When La2NiY [#62] is calculated with MACE-MPA-0 (machine-learned potential), the isotropic shear modulus μ (Hill approximation) is 17.41 GPa, the isotropic Young's modulus in the Voigt–Reuss–Hill (VRH) scheme is 44.79 GPa, the ν (Hill average) is 0.286, the polycrystalline longitudinal elastic wave velocity v_l is 3.084 km s⁻¹, the polycrystalline transverse sound velocity is 1.687 km s⁻¹ and the Debye temperature Θ_D from the average sound velocity is 182.6 K. We ran DFT-PBEsol on the (010) surface of AuAsTe [Pnma] (9.0 Å film) and found that its mean distance to the closest neighbouring atom is 2.515 Å, its geometric slab thickness excluding atomic radii is 6.976 Å and its minimum atomic pair distance r_min is 2.433 Å. We ran DFT-r2SCAN on CoPSc [#62] and found that its average DOS within approximately ±0.4 eV of the Fermi level is 0.660 states/eV per atom. We ran DFT (LDA) on a (0001) thin film of Al4Ir2Mn (about 13 Å thick (on the ordered crystal's own axes), with In for the outermost Al) and found that its total magnetic moment per atom is 0.44 μ_B/atom. When neutral antisite Mn on the Al sublattice (site 2 of 2) in Al4MnRu5 [#123] (40-atom cell) is calculated with PBEsol+DMFT, the largest paramagnetic-state d-shell local moment at long times is 2.805 Bohr magnetons and the largest instantaneous d-shell magnetic moment is 3.156 Bohr magnetons. We ran DFT-PBEsol on ordered Cd0.5Zn0.5Se(1 0 0) [#31] (8.2 Å film) and found that its surface energy γ is 0.30 J/m². We ran DFT-PBEsol on HfMg3Ni4 [#123] (remark: without LO-TO splitting) and found that its highest optical phonon frequency at Γ is 339 cm⁻¹. We ran AM05 on GaLa2NiSi2(1 0 0) [#44] (4.1 Å film) and found that its workfunction is 2.07 eV. When a neutral Al-on-Pt antisite in YPtZnAl2 [I4mm] (25-atom cell, from the pure elements) is calculated with DFT-r2SCAN, the E_f is 1.88 eV. We ran DFT-HSE06 on As substituting for Si (site 1 of 2) in PdSi3P4 [I-42m] (1 in 12) and found that its substitution energy is 2.08 eV. We ran rev-vdW-DF2 on La2Pd6Zn(10-10) [#164] (9.9 Å film) and found that its workfunction is 3.46 eV. When GaNi2Y(11-20) [#166] (12.3 Å film) is calculated with DFT-HSE06, the workfunction is 4.03 eV. We ran DFT-PBEsol on CMo4N4Ta [#156] and found that its E_f is -0.63 eV atom⁻¹. When Ca substituting for Mg in MgNiP [#129] (1 in 16) is calculated with rev-vdW-DF2, the average DOS within approximately ±0.4 eV of the Fermi level is 0.554 states/eV per atom. We ran HSE06+D3(BJ) on the neutral F vacancy (site 1 of 2) in F2NbS2 [#2] (30-atom cell, from the pure elements) (remark: doubtful: it includes the strain energy of another functional's geometry) and found that its E_f is 4.80 eV. When a neutral In-on-Sr antisite (12-fold site) in Sr9In3O2 [P-3m1] (28-atom cell) is calculated with r2SCAN+SOC, the average DOS within approximately ±0.4 eV of the Fermi level is 0.712 states/eV per atom. We ran SevenNet-l3i5 (machine-learned potential) on Ru2Co2NiAl5 [R-3m] and found that its K_0 is 197 GPa. We ran HSE03 on the (11-20) surface of hexagonal Gd2O2S [P-3m1] (5.7 Å film) and found that its electron affinity (EA) is 1.85 eV. We ran DFT-HSE06 on neutral antisite In on the Au sublattice in Au3In [#221] (32-atom cell) (remark: doubtful) and found that its average DOS within approximately ±0.4 eV of the Fermi level is 0.289 states/eV per atom. When CoNi2PdSi4 [#6] is calculated with mBEEF, the average DOS within approximately ±0.4 eV of the Fermi level is 0.260 states/eV per atom. When V substituting for Sc (3-fold site) in Sc4InN3 [P63/mmc] (1 in 24) is calculated with r2SCAN+rVV10, the average DOS within approximately ±0.4 eV of the Fermi level is 0.271 states/eV per atom. We ran HSEsol on NpO2(1 1 1) [#225] (12.3 Å film) and found that its maximum atom-resolved spin moment is 2.656 Bohr magnetons. When the neutral Al vacancy (site 1 of 3) in Al7P4Sb3 [#146] (42-atom cell) is calculated with DFT-r2SCAN, the mean outward NN displacement Δr around the defect is 0.059 Å and the largest host-atom relaxation distance is 0.268 Å. We ran DFT-HSE06 on Se substituting for S (site 2 of 3) in HK3OS4W [#31] (1 in 16) and found that its calculated largest energy gap near the Fermi level is 3.307 eV and its calculated energy separation between the highest filled and lowest empty states is 3.307 eV. When AlC2GeNb4(11-20) [#187] (6.3 Å film) is calculated with DFT-HSE06 (remark: doubtful: it includes the strain energy of another functional's geometry), the surface energy γ is 2.58 J/m². We ran DFT-HSE06 on P substituting for S (next to 3 In and 1 Rh) in RhIn2S4 [Imma] (1 in 16) and found that its average DOS within approximately ±0.4 eV of the Fermi level is 0.207 states/eV per atom. When a neutral native As interstitial in As2Be [#14] (48-atom cell) is calculated with GW (G0W0@r2SCAN), the calculated largest energy gap near the Fermi level is 0.843 eV and the calculated energy separation between the highest filled and lowest empty states is 0.843 eV. When Co substituting for Ni in Ba3NiO4 [#167] (1 in 4) is calculated with DFT-PBEsol, the substitution energy is -0.09 eV. We ran DFT-HSE06 on the (001) surface of Zn2NI [Pnma] (11.8 Å film) and found that its mean distance to the closest neighbouring atom is 2.124 Å, its geometric slab thickness excluding atomic radii is 10.26 Å and its minimum atomic pair distance r_min is 1.836 Å. When a (11-20) film of LaScP2 (about 12 Å thick (on the ordered crystal's own axes)) is calculated with DFT-r2SCAN, the average DOS within approximately ±0.2 eV of the Fermi level is 0.149 states/eV per atom. When Al3Nb2(1 0 0) [#12] (6.9 Å film) is calculated with DFT-r2SCAN (remark: doubtful), the workfunction is 4.09 eV. We ran DFT-PBEsol on a neutral O vacancy in LaAuOS [Cmme] (32-atom cell) (remark: doubtful: the moment doesn't fit the electron count, so bands are partly filled on this k-mesh) and found that its calculated largest energy gap near the Fermi level is 0.225 eV and its calculated energy separation between the highest filled and lowest empty states is 0.000 eV.